Calculated properties

Crystal; Symmetry; Method; Result
K2UCl4F2; P-1; r2SCAN+U; "U-projected spin moment magnitude from a calculation with spin-orbit coupling 1.50 Bohr magnetons; net spin moment with SOC 1.90 μB per formula unit"
Sc-Hf-Fe-Rh compound ScHfFeRh; P4mm; r2SCAN meta-GGA; Fe-projected spin moment magnitude from a calculation with spin-orbit coupling 0.83 Bohr magnetons
Sr₂ZnReO₆ (strontium zinc rhenium oxide); P2₁/c; r2SCAN meta-GGA; "Re-projected spin moment magnitude from a calculation with spin-orbit coupling 0.40 Bohr magnetons; net spin moment with SOC 0.95 μB per formula unit"
Y₄FeTe (yttrium iron telluride); Pnma; r2SCAN meta-GGA; Fe-projected spin moment magnitude from a calculation with spin-orbit coupling 2.58 Bohr magnetons